Calculated properties

Ba<sub>2</sub>Ag<sub>2</sub>ZnO<sub>2</sub>Te<sub>2</sub> (I4/mmm), in the unit cell of Ba<sub>2</sub>Ag<sub>2</sub>ZnO<sub>2</sub>Se<sub>2</sub> by TASK => computed band gap E<sub>g</sub> 1.40 eV
LaFe<sub>2</sub>Ge (P6<sub>3</sub>/mmc) by LAK => net magnetic moment μ 1.12 μ_B/atom
Hf<sub>5</sub>Bi<sub>4</sub> (I4/m), biaxially strained by -0.8% in the (001) plane by DFT-HSE06 => electronic DOS in a window of about ±0.2 eV centered on the Fermi energy 0.765 states/eV per atom, strain energy 1.371 meV per atom, half-trace of the in-plane stress tensor (compression negative) -0.934 GPa
HgCl<sub>2</sub> (Fm-3m) by r²SCAN+D3(BJ) (remark: doubtful: two programs disagree under rev-vdW-DF2) => structural energy difference relative to the Pnma form 229.2 meV per atom